Computed values

We ran r2SCAN on r2SCAN+rVV10 geometries on a C atom (in CHO2; bonded to H and 2 O) of reacted HCOOH (split into CHO2 (on Hf) and H (on O)) on hydroxylated monoclinic HfO₂(001) surface (7.6 bridging OH/nm²) (areal coverage of 0.95 per square nanometer) (remark: other products may be lower) and found that its net Bader charge of the carbon atom in the ground state is 1.68 e.

When a C atom (bonded to 3 C and Ru) of intact adsorbed Ru(EtCp)2 on bare (100)-oriented germanium surface with asymmetric dimers in a primitive (2×2) pattern (areal coverage of 0.78 per square nanometer) is calculated with r2SCAN on r2SCAN+rVV10 geometries (remark: partly dissociated, with a bond stretched by over 18%; less sure, as electrons probably drifted into a level that the hole pulls down), the QTAIM charge of C in the presence of the core hole, including the hole's charge is -1.19 e and the increase in the adsorbate's Bader electron population with the core hole (an overestimate of the charge transfer) is 0.48.

When a C atom (bonded to 2 H, O and C; one of 4 alike) of intact adsorbed Zr(OEt)4 on (101)-oriented α-cristobalite SiO₂ with a single-silanol surface concentration of 4.9 × 10¹⁴ cm⁻² (areal coverage of 0.61 per square nanometer) is calculated with r2SCAN on r2SCAN+rVV10 geometries, the net Bader charge of the carbon atom in the ground state is 0.56 e, the QTAIM charge of C in the presence of the core hole, including the hole's charge is -0.53 e, the increase in the adsorbate's Bader electron population with the core hole (an overestimate of the charge transfer) is 0.06 and the CLS_max − CLS_min for C 1s over like atoms (initial state) is 0.12 eV.

We ran r2SCAN on r2SCAN+rVV10 geometries on a C atom (in C4H9S; bonded to 2 H, C and S) of reacted BuSH (split into C4H9S (on Si) and H (on Si)) on bare, unpassivated NiSi(010) (space group No. 62, Pnma setting, b shortest) (areal coverage of 0.89 per square nanometer) (remark: the thin slab distorts; the surface is metastable, as it has a lower form; other products may be lower) and found that its net Bader charge of the carbon atom in the ground state is -0.12 e, its QTAIM charge of C in the presence of the core hole, including the hole's charge is -1.07 e and its increase in the adsorbate's Bader electron population with the core hole (an overestimate of the charge transfer) is 0.57.

We ran r2SCAN meta-GGA on a pair made of a carbon interstitial and a titanium dopant on a silicon site in 4H-carborundum (4H polytype, -2 charge state, Si site with 4 C neighbors at 1.88–1.89 Å and C site with 4 Si neighbors at 1.88–1.90 Å) and found that its Bader effective charge of an individual C atom at a distance of 3.9 Å from the defect center is -2.74 e.

We ran r2SCAN on r2SCAN+rVV10 geometries on a C atom (in a molecule with no bond to the surface; bonded to H and 2 C; one of 2 alike) of intact adsorbed pyrrole on pristine Cu(111) (areal coverage of 1.14 per square nanometer) and found that its net Bader charge of the carbon atom in the ground state is 0.01 e and its CLS_max − CLS_min for C 1s over like atoms (initial state) is 0.06 eV.

When a C atom (in C2H5S; bonded to 3 H and C) of reacted EtSH (split into C2H5S (on W) and H (on W)) on W(110) slab with a p(2×1) array of O adatoms in threefold-coordinated hollows (½ monolayer) (areal coverage of 0.88 per square nanometer) is calculated with r2SCAN on r2SCAN+rVV10 geometries (remark: other products may be lower), the net Bader charge of the carbon atom in the ground state is 0.00 e, the QTAIM charge of C in the presence of the core hole, including the hole's charge is -1.12 e and the increase in the adsorbate's Bader electron population with the core hole (an overestimate of the charge transfer) is 0.43.

We ran r2SCAN on r2SCAN+rVV10 geometries on a C atom (in a molecule with no bond to the surface; bonded to 2 H, C and Ga; one of 3 alike) of intact adsorbed GaEt3 on H/Ru(0001) (1 ML, fcc hollow) (areal coverage of 0.99 per square nanometer) and found that its net Bader charge of the carbon atom in the ground state is -0.36 e, its QTAIM charge of C in the presence of the core hole, including the hole's charge is -1.15 e and its increase in the adsorbate's Bader electron population with the core hole (an overestimate of the charge transfer) is 0.23.

We ran r2SCAN on r2SCAN+rVV10 geometries on a C atom (bonded to 3 C) of intact adsorbed Ru(EtCp)2 on clean β-Si₃N₄(0001) slab (areal coverage of 0.67 per square nanometer) (remark: the surface is metastable, as it has a lower form; partly dissociated, with a bond stretched by over 18%) and found that its net Bader charge of the carbon atom in the ground state is -0.08 e.

When a C atom (bonded to 2 H, N and C) of intact adsorbed HNEtMe on Ir(111) with a quarter monolayer of O adsorbed at fcc hollows in a (2×2) pattern (areal coverage of 0.98 per square nanometer) is calculated with r2SCAN on r2SCAN+rVV10 geometries, the net Bader charge of the carbon atom in the ground state is 0.27 e, the QTAIM charge of C in the presence of the core hole, including the hole's charge is -0.79 e and the increase in the adsorbate's Bader electron population with the core hole (an overestimate of the charge transfer) is 0.35.

When a C atom (bonded to O and 2 C, and to O of the surface) of intact adsorbed acetylacetone (enol) on hydroxyl-covered hexagonal La₂O₃(0001) bearing 10.0 OH groups per square nanometer (areal coverage of 0.83 per square nanometer) is calculated with r2SCAN on r2SCAN+rVV10 geometries (remark: one of several forms of this termination; the surface is metastable, as it has a lower form; at best metastable, as a reacted form is lower; a bond of the surface opens), the net Bader charge of the carbon atom in the ground state is 1.07 e.

We ran r2SCAN on r2SCAN+rVV10 geometries on a C atom (bonded to N and 2 C; C-N 1.37 Å, C-C 1.40 to 1.41 Å) of intact adsorbed benzotriazole on hydroxylated monoclinic ZrO₂(-111) surface (4.5 bridging OH/nm²) (areal coverage of 0.75 per square nanometer) (remark: at best metastable, as a reacted form is lower; a bond of the surface opens) and found that its net Bader charge of the carbon atom in the ground state is 0.38 e, its QTAIM charge of C in the presence of the core hole, including the hole's charge is -0.82 e and its increase in the adsorbate's Bader electron population with the core hole (an overestimate of the charge transfer) is 0.11.

We ran r2SCAN on r2SCAN+rVV10 geometries on a C atom (in a molecule with no bond to the surface; bonded to 2 O and C) of intact adsorbed EtCOOH on Si(100)-(2×1), with one OH and one H on each dimer, and every OH on the same side of the row (coverage 0.85 per nm²) (remark: the surface is metastable, as it has a lower form; at best metastable, as a reacted form is lower) and found that its net Bader charge of the carbon atom in the ground state is 1.60 e.

We ran r2SCAN on r2SCAN+rVV10 geometries on a C atom (bonded to 2 H and 2 C; one of 2 alike) of intact adsorbed tricarbonyl(1,3-cyclohexadiene)ruthenium on Mo(110) slab with a p(2×1) array of O adatoms in threefold-coordinated hollows (½ monolayer) (areal coverage of 0.89 per square nanometer) (remark: a bond of the surface opens; the hole is probably overscreened in this small cell; a charge-transfer final state, so the main line may lie higher) and found that its QTAIM charge of C in the presence of the core hole, including the hole's charge is -1.06 e and its increase in the adsorbate's Bader electron population with the core hole (an overestimate of the charge transfer) is 0.79.

We ran r2SCAN on r2SCAN+rVV10 geometries on a C atom (in C2H8AlN2; bonded to 3 H and C) of the adsorbed product of the step N-AlEt2* + N2H4 → N-AlEt(NHNH2)* + C2H6 (earlier: AlEt3 monomer binds at N-H and loses Et as C2H6) on AlN (10-10) face with all top aluminum sites singly occupied by NH₂ and all top nitrogen sites singly occupied by hydrogen (areal coverage of 1.08 per square nanometer) (remark: the product may have lower forms) and found that its net Bader charge of the carbon atom in the ground state is 0.07 e, its QTAIM charge of C in the presence of the core hole, including the hole's charge is -1.07 e and its increase in the adsorbate's Bader electron population with the core hole (an overestimate of the charge transfer) is 0.11.

When a C atom (bonded to H, 2 C and Ru; one of 5 alike) of intact adsorbed RuCpEt(CO)2 on bare TiN(100) surface (areal coverage of 0.86 per square nanometer) is calculated with r2SCAN on r2SCAN+rVV10 geometries (remark: the hole is probably overscreened in this small cell; a charge-transfer final state, so the main line may lie higher), the QTAIM charge of C in the presence of the core hole, including the hole's charge is -1.27 e and the increase in the adsorbate's Bader electron population with the core hole (an overestimate of the charge transfer) is 0.79.